Calculated properties

Formula; Space group; Method; Electronic DOS in a window of about ±0.2 eV centered on the Fermi energy [states/eV per atom]; Spin polarisation near the Fermi level [%]; Shear modulus (VRH average) [GPa]; VRH Young's modulus [GPa]; Elastic stiffness coefficient c11 [GPa]; Elastic stiffness coefficient c12 [GPa]
PdNi5; P-62m; DFT-PBEsol; 1.958; -83.74; 73.84; 199.2; 332.7; 172.7